## Ba$_{4}$CaAg (110) surface (P4/mmm, No. 123), 8.7 Å film
HISS results
average DOS within approximately ±0.2 eV of the Fermi level: 1.176 states/eV per atom